First-principles data

| crystal | symmetry | case | method | remark | result |
|---|---|---|---|---|---|
| Ba2O6SnTi | P4/mmm | +5.4% shear strain between [001] and [110] | r²SCAN | - | energy relative to the unstrained cell 14.21 meV/atom; shear stress 6.271 GPa |
| Ga5Mn2 | P4/mbm | +1.2% biaxial strain in the (110) plane | r²SCAN | doubtful | energy relative to the unstrained cell 2.581 meV/atom; mean in-plane stress, positive in tension 2.175 GPa |